DFT results

amorphous Si2N2O with 1.7 NH2, 3.4 OH and 3.4 NH per nm², etch step (*NH)(*O)Si(OH)2 + H2O(g) → (*O)Si(OH)3 + *NH2 (H2O breaking the Si-N back bond, with a neighbouring group of the surface as the proton's relay; once the site has reacted with 1 H2O), at the Si that starts bonded to O at 1.62, O at 1.63, O at 1.66 and N at 1.71 Å, whose 1.71 Å bond breaks, 1.18 nm² cell by r²SCAN+rVV10 (remark: its edge-sharing tetrahedra may be unusually reactive; one patch of a glass that a learned potential made; one site of one small amorphous model; the surface is metastable, as it has a lower form) -> length of the newly formed Si–O bond in the product 1.65 Å, product N–H bond length (shorter of the two newly formed bonds) 1.01 Å, length of the new N-H bond in the product, longer of two 1.01 Å
hydroxylated anatase TiO2(001) (4.7 terminal OH nm⁻²), reaction O-H* + SiH2(NEt2)2 → O-SiH2(NEt2)* + HNEt2 (first ligand exchange), 1.28 nm² supercell by r²SCAN+rVV10 -> Si-O bond length of the newly formed bond in the product 1.68 Å
hydroxylated m-ZrO2(-111) (2.3 terminal OH, 2.3 bridging OH and 2.3 H2O per nm²), reaction O-H* + SiH3(NiPr2) → O-SiH3* + HNiPr2 (first ligand exchange), 1.33 nm² supercell by r²SCAN+rVV10 (remark: other bonds change too) -> Si-O bond length of the newly formed bond in the product 1.66 Å
OH-terminated α-cristobalite SiO2(101), 4.9 single SiOH/nm², reaction O-SiH2Me* + O3 → O-SiH2(OOOMe)* (oxidant's insertion; following O-H* + SiH3Me → O-SiH2Me* + H2; the grafted Si is bonded to one O of the surface), 1.63 nm² supercell by r²SCAN+rVV10 -> Si-O bond length of the newly formed bond in the product 1.68 Å, C-O bond length of the newly formed bond in the product 1.43 Å